Simulation summary

We ran r²SCAN on BaTaF7 (space group P21/m) and found that its magnitude of the Ta quadrupole coupling constant is 631 MHz and its frequency of the uppermost Ta NQR line is 134 MHz.
When Hf3Zr4TiN8 (space group #166) is calculated with r²SCAN, the Im ε_inter at ħω = 0.5 eV is 61, the Im ε_inter at ħω = 0.75 eV is 16, the Im ε_inter at ħω = 1 eV is 7.6, the Im ε_inter at ħω = 1.25 eV is 4.2, the Im ε_inter at ħω = 1.5 eV is 2.8 and the Im ε_inter at ħω = 2 eV is 2.5.
When Sr3Cr2HfO9 (space group C2) is calculated with r2SCAN+U, the ΔE_hull is 33 meV per atom, the density is 6.35 g/cm3 and the formation energy with SOC is -2.991 eV atom⁻¹.
When RuRhAlSi (space group #216) is calculated with r²SCAN, the bare Drude plasma energy is 4.10 eV, the energy of the lowest plasmon mode is 23.45 eV, the fraction of incident sunlight absorbed by an opaque specimen is 51 %, the T_vis of a 10 nm film is 31 % and the average interband ε₂ between 800 and 2500 nm is 21.
We ran r2SCAN+rVV10 on C9H9N3O6RbS2V (space group #2) and found that its NN V–O separation is 1.62 Å, its NN C–S separation is 1.73 Å and its NN Rb–O separation is 2.92 Å.
When La4CoIn3 (space group #123) is calculated with r²SCAN, the on-site magnetic moment m_Co is 1.69 μ_B.
We ran r²SCAN on Pd2Ag2Ga7 (space group #12) and found that its DOS at E_F is 0.27 per eV per atom.
We ran r²SCAN on MgAg3 (space group P63/mmc) and found that its resistivity–mean free path product along the worst axis is 11.8 ×10⁻¹⁶ Ω m².